Calculations on Rb2Ni2Se3O12 in #198 (temperature: 300) with Boltzmann equation in PET-OMat, on a structure that the potential relaxed and DFT didn't yield a proportion of lattice thermal conductivity due to interband phonon tunnelling at room temperature (Boltzmann transport, machine-learned interatomic potential) of 55.13 %, a 4-phonon scattering normalised by total scattering for heat-transporting modes at room temperature (phonon Boltzmann equation, MLFF) of 11.3 %, a κ-weighted median phonon MFP (MLIP, BTE, 300 K) of 16.8 nm, an aa component of the lattice thermal conductivity tensor at room temperature (phonon Boltzmann equation, ML interatomic potential) of 0.81 W/mK, a lattice contribution to the thermal conductivity along b at room temperature (Boltzmann transport, ML interatomic potential) of 0.81 W/mK and a phonon thermal conductivity along the c axis at room temperature from the BTE with an ML potential of 0.81 W/mK.
Calculations on HgGa2SiAs4 in #121 (temperature: 300, grain: 50) with Boltzmann equation in PET-MAD, on a structure that the potential relaxed and DFT didn't yield a proportion of lattice thermal conductivity due to interband phonon tunnelling at room temperature (Boltzmann transport, machine-learned interatomic potential) of 1.04 %, a 4-phonon scattering normalised by total scattering for heat-transporting modes at room temperature (phonon Boltzmann equation, MLFF) of 13.2 %, a κ-weighted median phonon MFP (MLIP, BTE, 300 K) of 71.9 nm, an aa component of the lattice thermal conductivity tensor at room temperature (phonon Boltzmann equation, ML interatomic potential) of 8.97 W/mK, a lattice contribution to the thermal conductivity along b at room temperature (Boltzmann transport, ML interatomic potential) of 8.97 W/mK and a phonon thermal conductivity along the c axis at room temperature from the BTE with an ML potential of 7.65 W/mK.
With Boltzmann equation in PET-MAD, on a structure that the potential relaxed and DFT didn't, we obtain for La2O2Te in I4/mmm (temperature: 300) a proportion of lattice thermal conductivity due to interband phonon tunnelling at room temperature (Boltzmann transport, machine-learned interatomic potential) of 1.00 %, a 4-phonon scattering normalised by total scattering for heat-transporting modes at room temperature (phonon Boltzmann equation, MLFF) of 11.0 %, a κ-weighted median phonon MFP (MLIP, BTE, 300 K) of 34.6 nm, an aa component of the lattice thermal conductivity tensor at room temperature (phonon Boltzmann equation, ML interatomic potential) of 11.03 W/mK, a lattice contribution to the thermal conductivity along b at room temperature (Boltzmann transport, ML interatomic potential) of 11.03 W/mK and a phonon thermal conductivity along the c axis at room temperature from the BTE with an ML potential of 5.29 W/mK.
Calculations on FeB2P3O12 in C2 (temperature: 300) with Boltzmann equation in PET-OMat, on a structure that the potential relaxed and DFT didn't yield a proportion of lattice thermal conductivity due to interband phonon tunnelling at room temperature (Boltzmann transport, machine-learned interatomic potential) of 10.09 %, a 4-phonon scattering normalised by total scattering for heat-transporting modes at room temperature (phonon Boltzmann equation, MLFF) of 18.2 %, a κ-weighted median phonon MFP (MLIP, BTE, 300 K) of 11.9 nm, an aa component of the lattice thermal conductivity tensor at room temperature (phonon Boltzmann equation, ML interatomic potential) of 6.88 W/mK, a lattice contribution to the thermal conductivity along b at room temperature (Boltzmann transport, ML interatomic potential) of 2.81 W/mK and a phonon thermal conductivity along the c axis at room temperature from the BTE with an ML potential of 3.76 W/mK.
With Boltzmann equation in PET-MAD, on a structure that the potential relaxed and DFT didn't, we obtain for ThMgAsN in #129 (temperature: 300) a proportion of lattice thermal conductivity due to interband phonon tunnelling at room temperature (Boltzmann transport, machine-learned interatomic potential) of 1.97 %, a 4-phonon scattering normalised by total scattering for heat-transporting modes at room temperature (phonon Boltzmann equation, MLFF) of 5.6 %, a κ-weighted median phonon MFP (MLIP, BTE, 300 K) of 21.7 nm, an aa component of the lattice thermal conductivity tensor at room temperature (phonon Boltzmann equation, ML interatomic potential) of 13.36 W/mK, a lattice contribution to the thermal conductivity along b at room temperature (Boltzmann transport, ML interatomic potential) of 13.36 W/mK and a phonon thermal conductivity along the c axis at room temperature from the BTE with an ML potential of 1.85 W/mK.
Calculations on LaBiGeO6 in #149 (temperature: 300) with Boltzmann equation in PET-MAD, on a structure that the potential relaxed and DFT didn't yield a proportion of lattice thermal conductivity due to interband phonon tunnelling at room temperature (Boltzmann transport, machine-learned interatomic potential) of 3.00 %, a 4-phonon scattering normalised by total scattering for heat-transporting modes at room temperature (phonon Boltzmann equation, MLFF) of 7.0 %, a κ-weighted median phonon MFP (MLIP, BTE, 300 K) of 28.1 nm, an aa component of the lattice thermal conductivity tensor at room temperature (phonon Boltzmann equation, ML interatomic potential) of 6.78 W/mK, a lattice contribution to the thermal conductivity along b at room temperature (Boltzmann transport, ML interatomic potential) of 6.78 W/mK and a phonon thermal conductivity along the c axis at room temperature from the BTE with an ML potential of 5.72 W/mK.
With Boltzmann equation in PET-OMat, on a structure that the potential relaxed and DFT didn't, we obtain for CuO (cupric oxide) in #221 (temperature: 300) a proportion of lattice thermal conductivity due to interband phonon tunnelling at room temperature (Boltzmann transport, machine-learned interatomic potential) of 6.79 %, a 4-phonon scattering normalised by total scattering for heat-transporting modes at room temperature (phonon Boltzmann equation, MLFF) of 13.2 %, a κ-weighted median phonon MFP (MLIP, BTE, 300 K) of 8.1 nm, an aa component of the lattice thermal conductivity tensor at room temperature (phonon Boltzmann equation, ML interatomic potential) of 6.05 W/mK, a lattice contribution to the thermal conductivity along b at room temperature (Boltzmann transport, ML interatomic potential) of 6.05 W/mK and a phonon thermal conductivity along the c axis at room temperature from the BTE with an ML potential of 6.05 W/mK. In the lab, CuO (C2/c) shows a thermal conductivity of 13.5 W/(m K) (298 K).
With Boltzmann equation in PET-MAD, on a structure that the potential relaxed and DFT didn't, we obtain for La2MgSiO6 in #148 (temperature: 300, grain: 20) a proportion of lattice thermal conductivity due to interband phonon tunnelling at room temperature (Boltzmann transport, machine-learned interatomic potential) of 7.92 %, a 4-phonon scattering normalised by total scattering for heat-transporting modes at room temperature (phonon Boltzmann equation, MLFF) of 8.2 %, a κ-weighted median phonon MFP (MLIP, BTE, 300 K) of 5.9 nm, an aa component of the lattice thermal conductivity tensor at room temperature (phonon Boltzmann equation, ML interatomic potential) of 5.41 W/mK, a lattice contribution to the thermal conductivity along b at room temperature (Boltzmann transport, ML interatomic potential) of 5.41 W/mK and a phonon thermal conductivity along the c axis at room temperature from the BTE with an ML potential of 6.42 W/mK.
With Boltzmann equation in PET-OMat, on a structure that the potential relaxed and DFT didn't, we obtain for ordered LiHf0.5Ti0.5RhGe0.5Si0.5 in #160 (temperature: 300) a proportion of lattice thermal conductivity due to interband phonon tunnelling at room temperature (Boltzmann transport, machine-learned interatomic potential) of 1.54 %, a 4-phonon scattering normalised by total scattering for heat-transporting modes at room temperature (phonon Boltzmann equation, MLFF) of 3.6 %, a κ-weighted median phonon MFP (MLIP, BTE, 300 K) of 46.4 nm, an aa component of the lattice thermal conductivity tensor at room temperature (phonon Boltzmann equation, ML interatomic potential) of 10.26 W/mK, a lattice contribution to the thermal conductivity along b at room temperature (Boltzmann transport, ML interatomic potential) of 10.26 W/mK and a phonon thermal conductivity along the c axis at room temperature from the BTE with an ML potential of 8.35 W/mK.
With Boltzmann equation in PET-OMat, on a structure that the potential relaxed and DFT didn't, we obtain for CaNi2TeO6 in #148 (temperature: 300) a proportion of lattice thermal conductivity due to interband phonon tunnelling at room temperature (Boltzmann transport, machine-learned interatomic potential) of 2.27 %, a 4-phonon scattering normalised by total scattering for heat-transporting modes at room temperature (phonon Boltzmann equation, MLFF) of 4.4 %, a κ-weighted median phonon MFP (MLIP, BTE, 300 K) of 49.2 nm, an aa component of the lattice thermal conductivity tensor at room temperature (phonon Boltzmann equation, ML interatomic potential) of 12.89 W/mK, a lattice contribution to the thermal conductivity along b at room temperature (Boltzmann transport, ML interatomic potential) of 12.89 W/mK and a phonon thermal conductivity along the c axis at room temperature from the BTE with an ML potential of 4.43 W/mK.
With Boltzmann equation in PET-MAD, on a structure that the potential relaxed and DFT didn't, we obtain for Cu2Pd2O3 in I41/amd (temperature: 300) a proportion of lattice thermal conductivity due to interband phonon tunnelling at room temperature (Boltzmann transport, machine-learned interatomic potential) of 2.67 %, a 4-phonon scattering normalised by total scattering for heat-transporting modes at room temperature (phonon Boltzmann equation, MLFF) of 13.8 %, a κ-weighted median phonon MFP (MLIP, BTE, 300 K) of 40.1 nm, an aa component of the lattice thermal conductivity tensor at room temperature (phonon Boltzmann equation, ML interatomic potential) of 14.69 W/mK, a lattice contribution to the thermal conductivity along b at room temperature (Boltzmann transport, ML interatomic potential) of 14.69 W/mK and a phonon thermal conductivity along the c axis at room temperature from the BTE with an ML potential of 10.86 W/mK.
Calculations on Gd3ScO6 in #206 (temperature: 300) with Boltzmann equation in PET-OMat, on a structure that the potential relaxed and DFT didn't yield a proportion of lattice thermal conductivity due to interband phonon tunnelling at room temperature (Boltzmann transport, machine-learned interatomic potential) of 11.96 %, a 4-phonon scattering normalised by total scattering for heat-transporting modes at room temperature (phonon Boltzmann equation, MLFF) of 2.6 %, a κ-weighted median phonon MFP (MLIP, BTE, 300 K) of 62.2 nm, an aa component of the lattice thermal conductivity tensor at room temperature (phonon Boltzmann equation, ML interatomic potential) of 5.12 W/mK, a lattice contribution to the thermal conductivity along b at room temperature (Boltzmann transport, ML interatomic potential) of 5.12 W/mK and a phonon thermal conductivity along the c axis at room temperature from the BTE with an ML potential of 5.12 W/mK.
With Boltzmann equation in PET-MAD, on a structure that the potential relaxed and DFT didn't, we obtain for NbVO5 in #85 (temperature: 300) a proportion of lattice thermal conductivity due to interband phonon tunnelling at room temperature (Boltzmann transport, machine-learned interatomic potential) of 8.62 %, a 4-phonon scattering normalised by total scattering for heat-transporting modes at room temperature (phonon Boltzmann equation, MLFF) of 12.7 %, a κ-weighted median phonon MFP (MLIP, BTE, 300 K) of 18.4 nm, an aa component of the lattice thermal conductivity tensor at room temperature (phonon Boltzmann equation, ML interatomic potential) of 5.39 W/mK, a lattice contribution to the thermal conductivity along b at room temperature (Boltzmann transport, ML interatomic potential) of 5.39 W/mK and a phonon thermal conductivity along the c axis at room temperature from the BTE with an ML potential of 3.03 W/mK.
Calculations on NiPd2S3 in P42/mmc (temperature: 300) with Boltzmann equation in PET-MAD, on a structure that the potential relaxed and DFT didn't yield a proportion of lattice thermal conductivity due to interband phonon tunnelling at room temperature (Boltzmann transport, machine-learned interatomic potential) of 1.00 %, a 4-phonon scattering normalised by total scattering for heat-transporting modes at room temperature (phonon Boltzmann equation, MLFF) of 6.4 %, a κ-weighted median phonon MFP (MLIP, BTE, 300 K) of 75.8 nm, an aa component of the lattice thermal conductivity tensor at room temperature (phonon Boltzmann equation, ML interatomic potential) of 26.82 W/mK, a lattice contribution to the thermal conductivity along b at room temperature (Boltzmann transport, ML interatomic potential) of 26.82 W/mK and a phonon thermal conductivity along the c axis at room temperature from the BTE with an ML potential of 9.77 W/mK.
Calculations on YMgIn3SnN6 in #4 (temperature: 300, grain: 50) with Boltzmann equation in PET-MAD, on a structure that the potential relaxed and DFT didn't yield a proportion of lattice thermal conductivity due to interband phonon tunnelling at room temperature (Boltzmann transport, machine-learned interatomic potential) of 1.00 %, a 4-phonon scattering normalised by total scattering for heat-transporting modes at room temperature (phonon Boltzmann equation, MLFF) of 4.0 %, a κ-weighted median phonon MFP (MLIP, BTE, 300 K) of 174.1 nm, an aa component of the lattice thermal conductivity tensor at room temperature (phonon Boltzmann equation, ML interatomic potential) of 26.63 W/mK, a lattice contribution to the thermal conductivity along b at room temperature (Boltzmann transport, ML interatomic potential) of 28.06 W/mK and a phonon thermal conductivity along the c axis at room temperature from the BTE with an ML potential of 21.37 W/mK.
With Boltzmann equation in PET-MAD, on a structure that the potential relaxed and DFT didn't, we obtain for K2NaAgAl4S8 in #14 (temperature: 300) a proportion of lattice thermal conductivity due to interband phonon tunnelling at room temperature (Boltzmann transport, machine-learned interatomic potential) of 57.80 %, a 4-phonon scattering normalised by total scattering for heat-transporting modes at room temperature (phonon Boltzmann equation, MLFF) of 16.7 %, a κ-weighted median phonon MFP (MLIP, BTE, 300 K) of 1.5 nm, an aa component of the lattice thermal conductivity tensor at room temperature (phonon Boltzmann equation, ML interatomic potential) of 0.81 W/mK, a lattice contribution to the thermal conductivity along b at room temperature (Boltzmann transport, ML interatomic potential) of 0.75 W/mK and a phonon thermal conductivity along the c axis at room temperature from the BTE with an ML potential of 0.56 W/mK.
With Boltzmann equation in PET-MAD, on a structure that the potential relaxed and DFT didn't, we obtain for Sr5Cu2O8 in #128 (temperature: 300) a proportion of lattice thermal conductivity due to interband phonon tunnelling at room temperature (Boltzmann transport, machine-learned interatomic potential) of 35.48 %, a 4-phonon scattering normalised by total scattering for heat-transporting modes at room temperature (phonon Boltzmann equation, MLFF) of 18.5 %, a κ-weighted median phonon MFP (MLIP, BTE, 300 K) of 3.8 nm, an aa component of the lattice thermal conductivity tensor at room temperature (phonon Boltzmann equation, ML interatomic potential) of 0.83 W/mK, a lattice contribution to the thermal conductivity along b at room temperature (Boltzmann transport, ML interatomic potential) of 0.83 W/mK and a phonon thermal conductivity along the c axis at room temperature from the BTE with an ML potential of 1.33 W/mK.
With Boltzmann equation in PET-MAD, on a structure that the potential relaxed and DFT didn't, we obtain for Rb3Zn7TlSn6Sb10 in R3c (temperature: 300) a proportion of lattice thermal conductivity due to interband phonon tunnelling at room temperature (Boltzmann transport, machine-learned interatomic potential) of 43.00 %, a 4-phonon scattering normalised by total scattering for heat-transporting modes at room temperature (phonon Boltzmann equation, MLFF) of 14.0 %, a κ-weighted median phonon MFP (MLIP, BTE, 300 K) of 5.5 nm, an aa component of the lattice thermal conductivity tensor at room temperature (phonon Boltzmann equation, ML interatomic potential) of 0.33 W/mK, a lattice contribution to the thermal conductivity along b at room temperature (Boltzmann transport, ML interatomic potential) of 0.33 W/mK and a phonon thermal conductivity along the c axis at room temperature from the BTE with an ML potential of 0.31 W/mK.
Calculations on Rb3CuO2 in P21/c (temperature: 300) with Boltzmann equation in PET-MAD, on a structure that the potential relaxed and DFT didn't yield a proportion of lattice thermal conductivity due to interband phonon tunnelling at room temperature (Boltzmann transport, machine-learned interatomic potential) of 37.00 %, a 4-phonon scattering normalised by total scattering for heat-transporting modes at room temperature (phonon Boltzmann equation, MLFF) of 17.0 %, a κ-weighted median phonon MFP (MLIP, BTE, 300 K) of 9.5 nm, an aa component of the lattice thermal conductivity tensor at room temperature (phonon Boltzmann equation, ML interatomic potential) of 0.73 W/mK, a lattice contribution to the thermal conductivity along b at room temperature (Boltzmann transport, ML interatomic potential) of 0.73 W/mK and a phonon thermal conductivity along the c axis at room temperature from the BTE with an ML potential of 0.74 W/mK.
With Boltzmann equation in PET-MAD, on a structure that the potential relaxed and DFT didn't, we obtain for ZnBe4Se5 in R3m (temperature: 300) a proportion of lattice thermal conductivity due to interband phonon tunnelling at room temperature (Boltzmann transport, machine-learned interatomic potential) of 0.47 %, a 4-phonon scattering normalised by total scattering for heat-transporting modes at room temperature (phonon Boltzmann equation, MLFF) of 8.1 %, a κ-weighted median phonon MFP (MLIP, BTE, 300 K) of 88.2 nm, an aa component of the lattice thermal conductivity tensor at room temperature (phonon Boltzmann equation, ML interatomic potential) of 39.15 W/mK, a lattice contribution to the thermal conductivity along b at room temperature (Boltzmann transport, ML interatomic potential) of 39.15 W/mK and a phonon thermal conductivity along the c axis at room temperature from the BTE with an ML potential of 18.33 W/mK.
Calculations on Be2CdPo3 in Fdd2 (temperature: 300) with Boltzmann equation in PET-MAD, on a structure that the potential relaxed and DFT didn't yield a proportion of lattice thermal conductivity due to interband phonon tunnelling at room temperature (Boltzmann transport, machine-learned interatomic potential) of 3.31 %, a 4-phonon scattering normalised by total scattering for heat-transporting modes at room temperature (phonon Boltzmann equation, MLFF) of 10.0 %, a κ-weighted median phonon MFP (MLIP, BTE, 300 K) of 220.1 nm, an aa component of the lattice thermal conductivity tensor at room temperature (phonon Boltzmann equation, ML interatomic potential) of 4.90 W/mK, a lattice contribution to the thermal conductivity along b at room temperature (Boltzmann transport, ML interatomic potential) of 3.99 W/mK and a phonon thermal conductivity along the c axis at room temperature from the BTE with an ML potential of 4.55 W/mK.
Calculations on HfGeO4 (hafnium germanate) in #141 (temperature: 300) with Boltzmann equation in PET-MAD, on a structure that the potential relaxed and DFT didn't yield a proportion of lattice thermal conductivity due to interband phonon tunnelling at room temperature (Boltzmann transport, machine-learned interatomic potential) of 2.29 %, a 4-phonon scattering normalised by total scattering for heat-transporting modes at room temperature (phonon Boltzmann equation, MLFF) of 3.8 %, a κ-weighted median phonon MFP (MLIP, BTE, 300 K) of 52.6 nm, an aa component of the lattice thermal conductivity tensor at room temperature (phonon Boltzmann equation, ML interatomic potential) of 12.60 W/mK, a lattice contribution to the thermal conductivity along b at room temperature (Boltzmann transport, ML interatomic potential) of 12.60 W/mK and a phonon thermal conductivity along the c axis at room temperature from the BTE with an ML potential of 16.57 W/mK.
With Boltzmann equation in PET-OMat, on a structure that the potential relaxed and DFT didn't, we obtain for FeTaO4 (iron(III) tantalate) in #65 (temperature: 300, grain: 20) a proportion of lattice thermal conductivity due to interband phonon tunnelling at room temperature (Boltzmann transport, machine-learned interatomic potential) of 3.11 %, a 4-phonon scattering normalised by total scattering for heat-transporting modes at room temperature (phonon Boltzmann equation, MLFF) of 9.9 %, a κ-weighted median phonon MFP (MLIP, BTE, 300 K) of 17.1 nm, an aa component of the lattice thermal conductivity tensor at room temperature (phonon Boltzmann equation, ML interatomic potential) of 11.27 W/mK, a lattice contribution to the thermal conductivity along b at room temperature (Boltzmann transport, ML interatomic potential) of 5.69 W/mK and a phonon thermal conductivity along the c axis at room temperature from the BTE with an ML potential of 20.06 W/mK.
With Boltzmann equation in PET-OMat, on a structure that the potential relaxed and DFT didn't, we obtain for HoNbO3 in Ima2 (temperature: 300) a proportion of lattice thermal conductivity due to interband phonon tunnelling at room temperature (Boltzmann transport, machine-learned interatomic potential) of 2.30 %, a 4-phonon scattering normalised by total scattering for heat-transporting modes at room temperature (phonon Boltzmann equation, MLFF) of 4.1 %, a κ-weighted median phonon MFP (MLIP, BTE, 300 K) of 31.7 nm, an aa component of the lattice thermal conductivity tensor at room temperature (phonon Boltzmann equation, ML interatomic potential) of 25.51 W/mK, a lattice contribution to the thermal conductivity along b at room temperature (Boltzmann transport, ML interatomic potential) of 5.10 W/mK and a phonon thermal conductivity along the c axis at room temperature from the BTE with an ML potential of 19.77 W/mK.